Calculated properties

interstitial H defect near the a-SiO₂/β-Ga₂O₃ interface with (010) orientation, 2.1 Å into the β-Ga2O3 from interface 2, bonded to 1 O at charge +1, bonded to 1 O at charge -1 by HSE (remark: one site in one model; shallow levels aren't counted) -> stable charge across the gap of β-Ga2O3 1 e
GaF₃(011̄2), fivefold site, reaction Ga(CO)* + 3 F* → Ga vacancy + GaF3(CO)(g) at a top Ga atom (originally bonded to 5 F), in-plane supercell area: 2.01 nm2 by r²SCAN+rVV10 (remark: not checked against measurements) -> desorption energy of the etch product 5.14 eV
rock-salt PbSe (space group Fm-3m), interstitial Ag, with the pure elements as reservoirs by HSE (remark: a lower state may be missing; not checked against measurements) -> formation energy with Fermi level in mid gap 1.03 eV, most stable charge with Fermi level in mid gap 1 e, formation energy with Fermi level at valence band top (charge +1) 0.67 eV
clean InP(001)-2×4 with mixed dimers, neutral B atom on In's site, 2.77 nm² cell by r²SCAN+rVV10 (remark: this method missed its lab check; includes a rearrangement of the surface) -> segregation energy from the sixth atomic layer to the second atomic layer (a fourfold site next to one cation) (negative if favourable) -0.28 eV
interfacial diffusion of W at the Ru(0001)/TiN(111) coincidence interface with N-terminated TiN, lattices matched 16:13 by surface cells, in-plane rotation 13.9°, TiN lattice strained to fit by 0.3% and 0.3% by RPBE (remark: the same calculation in r2SCAN missed its lab check; an idealized interface) -> migration barrier of the pair of substitutional W and a vacancy on Ru sites (along [2-1-10]) 2.58 eV, migration barrier of the pair of substitutional W and a vacancy on Ru sites (along [01-10]) 2.58 eV
antipolar orthorhombic Pbca HfO₂ with cation fractions of 3.12% strontium and 6.25% niobium, fully relaxed, single Hf₂₉Nb₂SrO₆₄ SQS by GGA-PBEsol (remark: not checked against measurements) -> shortest edge of the pseudocubic cell 4.999 Å, middle edge of the pseudocubic cell 5.057 Å, longest edge of the pseudocubic cell 5.225 Å
rutile GeO₂, Rh at the Ge position, μ_tot(q = +1) = 2 μB, μ_tot(q = 0) = 1 μB by r²SCAN + one-dimensional multiphonon theory with HSE06 coupling (remark: other routes probably dominate; such values missed their lab check badly, and real capture can be far faster) -> direct multiphonon capture cross-section at 300 K (hole capture at charge 0) 8.7e-21 cm²
the reaction Rh(CH3C(O)CHC(CH2)O)(acac)2* → Rh(acac)2* + CH3C(O)CHC(CH2)O* on Rh(111) precovered with 23.5 B per nm², 1.57 nm² cell, acac: acetylacetonate by optB88-vdW//rev-vdW-DF2 (remark: the same calculation in rev-vdW-DF2 missed its lab check on clean surfaces' barriers; the surface itself rearranges; the layer rearranges into a lower form than its reference; the layer has a lower arrangement that the search missed; counts from the reactant's rearranged layer; the search may have missed a lower arrangement of the layer) -> activation barrier from the adsorbed reactant 0.48 eV
near-interface Ga vacancy, SiO₂ on the polar faces of GaN, 0.6 Å into GaN from interface 1, Ga-face GaN (0001) / SiO₂, mixed 3 N, 1 O coordination by r²SCAN (remark: one site in one model; a metastable level in HSE06; includes a wider rearrangement of the stack; the carrier is trapped on other atoms nearby; not converged with the cell's size; the same calculation in HSE06 missed its lab check) -> transition level above valence band of GaN (+3/+2) 0.74 eV
gaseous ZrF4(NHMe2), name: (dimethylamine)tetrafluorozirconium by binary-encounter-Bethe (BEB) theory on G0W0 levels//ωB97X-D3(BJ) (remark: not checked against measurements) -> electron-impact ionization rate coefficient (Maxwellian electrons, kT = 2 eV) 9.3e-17 m³/s, electron-impact ionization rate coefficient (Maxwellian electrons, kT = 3 eV) 1.2e-15 m³/s, electron-impact ionization rate coefficient (Maxwellian electrons, kT = 5 eV) 1.2e-14 m³/s, electron-impact ionization rate coefficient (Maxwellian electrons, kT = 10 eV) 8.2e-14 m³/s
Ir(CH₂CHCH₂)(CO)₃* dissociation into Ir(CO)₃* and CH₂CHCH₂* on Ir(111) with 5.6 preadsorbed CO per nm², periodic surface cell of 1.61 square nanometres by r²SCAN+rVV10//rev-vdW-DF2 (remark: the same calculation in rev-vdW-DF2 missed its lab check on clean surfaces' barriers; a bond is so stretched that an adsorbate may be little more than its pieces; a ligand is bound by another atom than usual; an adsorbed state may be short-lived; the barrier may be far too high, as the path may not begin at the reactant's lowest pose) -> activation barrier from the adsorbed reactant 1.19 eV
surface reaction MoI₄* + SiI₃* → MoI₃* + SiI₄* on the mixed Mo/Si-terminated (110) surface of tetragonal MoSi₂ by harmonic transition-state theory on RPBE//rev-vdW-DF2 (remark: close to its periodic image, so may depend on the cell's size; no saddle was found on the path) -> log10 of the forward rate constant in s⁻¹ (200 °C, per site at unit coverages) 0.3, log10 of the forward rate constant in s⁻¹ (300 °C, per site at unit coverages) 2.7, log10 of the forward rate constant in s⁻¹ (400 °C, per site at unit coverages) 4.3, log10 of the backward rate constant in s⁻¹ (300 °C, per site at unit coverages) 11.1